Simulation summary

Within PBEsol, the (11-20) surface plane of lanthanum nickel copper oxide (La2NiCuO6) (R-3) (8.2 Å slab) is found to have an E_vac − EF of 5.71 eV.
The (11-20) surface plane of intermetallic Ir3Zn (P-6m2) (8.2 Å slab) was studied in LDA, where its E_vac − EF equals 4.79 eV.
Within PBEsol, the (11-20) surface of Ti4GaC2S (P-6m2) (4.7 Å film) is found to have an E_vac − EF of 3.82 eV.
The (101) surface plane of intermetallic TiPd3Zn2 (P4/mmm) (11.0 Å slab) was studied in PBEsol, where its E_vac − EF equals 4.40 eV.
Within HSE06, the (110) surface plane of intermetallic HfIrSn (F-43m) (11.1 Å slab) is found to have an E_vac − EF of 4.07 eV.
Within r²SCAN, the (110) surface plane of CsCl-type ScAg (14.4 Å slab) is found to have an E_vac − EF of 3.68 eV.
The (100) surface plane of yttrium copper oxide (Y2Cu2O5) (C2/m) (11.5 Å slab) was studied in PBEsol, where its E_vac − EF equals 4.98 eV.
A sheet of Lu2PbCl2 (R-3m) (3 layers) was studied in r2SCAN+rVV10, where its E_vac − EF equals 3.36 eV.
The (100) surface of Zr4NiCu (I422) (9.8 Å film) was studied in HISS, where its E_vac − EF equals 3.13 eV.
The (111) surface plane of palladium nickel nitride (Pd2Ni6N) (Fm-3m) (12.7 Å slab) was studied in HSE06, where its E_vac − EF equals 5.15 eV.
A (100) thin film of intermetallic NbPt3 (about 9 Å thick, with gold in place of the outermost platinum) was studied in HSE06, where its E_vac − EF equals 5.11 eV.
The (10-11) surface plane of calcium platinum boride (CaPt6B2) (P6/mmm) (10.8 Å slab) was studied in PBEsol, where its E_vac − EF equals 5.13 eV.
Within LDA, the (11-20) surface plane of yttrium copper arsenide (Y2CuAs2) (P63/mmc) (4.1 Å slab) is found to have an E_vac − EF of 3.92 eV.
The (110) surface plane of intermetallic BaLa3 (P4/mmm) (7.9 Å slab) was studied in r²SCAN, where its E_vac − EF equals 2.53 eV.
The (001) surface plane of cobalt selenide (Co5Se8) (F-43m) (9.7 Å slab) was studied in r2SCAN+rVV10, where its E_vac − EF equals 5.19 eV.
Within r²SCAN, the (10-10) surface plane of tungsten cobalt germanide (WCoGe) (P-62m) (5.2 Å slab) is found to have an E_vac − EF of 4.46 eV.
A (10-10) film of La2PdAl6 (about 10 Å thick (on the ordered crystal's own axes), with In for the outermost Al) was studied in vdW-DF-cx, where its E_vac − EF equals 3.45 eV.
Within BEEF-vdW, a (100) thin film of intermetallic Ir4Al (around 9 Å thick, {310} surface in the parent cubic setting, substitutional Pt on the outermost Ir sites) is found to have an E_vac − EF of 5.25 eV.
The (001) surface plane of gold tin antimonide (AuSnSb) (P213) (13.3 Å slab) was studied in PBEsol, where its E_vac − EF equals 4.33 eV.
The (010) surface plane of intermetallic VCr5 (Cmmm) (6.0 Å slab) was studied in HSE06, where its E_vac − EF equals 4.89 eV.
Within HSE06, the (110) surface plane of intermetallic Fe2Ni3Cu (P4/mmm) (7.0 Å slab) (remark: doubtful: the run may have ended in a false, metastable or unconverged electronic or spin state) is found to have an E_vac − EF of 4.32 eV.
In experiments on the (111) surface of Ni (Fm-3m), the work function is 5.22 eV (fcc, single crystal, (111) face, thermionic emission). The (111) surface plane of Ni (18.0 Å slab) was studied in r²SCAN, where its E_vac − EF equals 4.89 eV.
Within HSE06, a (001) thin film of intermetallic Ir2Ni (≈12-Å-thick layer, film plane {110} in the underlying cubic frame) is found to have an E_vac − EF of 4.61 eV.
Within PBEsol, the (100) surface plane of zirconium iron silicide (Zr2FeSi2) (P4/mbm) (9.2 Å slab) is found to have an E_vac − EF of 3.77 eV.
The (010) surface plane of tantalum selenide (Ta2Se3) (P21/m) (6.7 Å slab) was studied in PBEsol, where its E_vac − EF equals 4.66 eV.
The (100) surface of CaPtAuAl2 (P4/nmm) (8.6 Å film) was studied in r2SCAN+SOC, where its E_vac − EF equals 3.93 eV.
Within PBEsol, the (110) surface plane of intermetallic MgLa2Al (Fm-3m) (5.4 Å slab) is found to have an E_vac − EF of 3.01 eV.
The (100) surface plane of orthorhombic CaNbO3 (11.3 Å slab) was studied in HSE06, where its E_vac − EF equals 2.87 eV.
The (10-11) surface plane of intermetallic Pt3Ag2 (R-3m) (4.8 Å slab) was studied in PBEsol, where its E_vac − EF equals 5.33 eV.
Within PBEsol, the (110) surface plane of intermetallic Zr5In3 (Fmmm) (10.2 Å slab) is found to have an E_vac − EF of 4.21 eV.
Within BEEF-vdW, the (010) surface of TaNbMo2 (Cmm2) (9.2 Å film) is found to have an E_vac − EF of 4.75 eV.
Within r²SCAN, the (11-20) surface of AgSnBi (R-3m) (6.7 Å film) is found to have an E_vac − EF of 4.15 eV.